{"formula": "orthorhombic Br2FK", "sg": "Pmc21", "xc": "DFT (r2SCAN)", "crystal density [g/cm^3]": 3.20, "E_hull (compound itself excluded from the hull) [meV per atom]": 33, "cohesive energy (E_coh) [eV per atom]": 2.54}